DFT results

GaAl3As2Sb2 in R3m by PBE0 -> calculated largest spacing between adjacent energy levels near the Fermi level 1.202 eV, calculated E_LUMO − E_HOMO 1.202 eV
RhPd3Te6 in R3, In_Pd center (site 2 of 3), 1 in 12 by vdW-DF2 (remark: doubtful) -> N(E) within ~0.4 eV of EF 0.513 states/eV per atom
FeBi2F8 in C2/m, (010) surface, 7.3 Å film by SevenNet-l3i5 (machine-learned potential) -> γ_surf 0.3 J/m2
Cd4ZnSTe4 in C2 by r²SCAN -> lattice parameter a 6.334 Å, unit-cell parameter b 31.63 Å, cell parameter along the c axis 4.479 Å, calculated density 5.533 g/cm3, mean NN distance 2.708 Å, mean interatomic distance between tellurium and its 4 nearest neighbouring atoms 2.781 Å
Si2GeSn in Pmm2, Sb_Sn center (next to 2 Ge and 2 Sn), 1 in 8 by GGA-PBEsol -> substitution energy E_sub 0.4 eV
Sb2S3 in P-1 by TM -> calculated largest spacing between adjacent energy levels near the Fermi level 1.919 eV, calculated E_LUMO − E_HOMO 1.919 eV [experiment: Sb2S3 (Pnma): band gap 1.63 eV (300 K, direct)]
Fr2NaFeCl6 in Fm-3m, Mg_Fe center, 1 in 4 by r²SCAN -> net spin magnetization integrated over the cell 14 μB, highest spin moment of any atom 3.983 μB
FeNi5 in P4/mmm by r²SCAN -> vt (polycrystal) 3.342 km s⁻¹, Debye temperature (elastic) 503.6 K
Nb3Te4 in P63/m, vanadium at the Nb position, 1 in 12 by BLYP -> N(E) within ~0.4 eV of EF 0.506 states/eV per atom
Ta3CrSe8 in P-6m2 by rVV10 (remark: not the ground state) -> lattice parameter a 3.488 Å, cell parameter along the c axis 25.35 Å
NiAg8 in I4/mmm by GGA-PBEsol -> formation energy per atom 0.1 eV atom⁻¹
fcc Cu, Mn_Cu center, 6.25% Mn by r²SCAN -> lattice parameter a 3.603 Å, average nearest-neighbor distance at the 12-coordinate dopant site 2.566 Å, change in cell volume per atom 2.029 %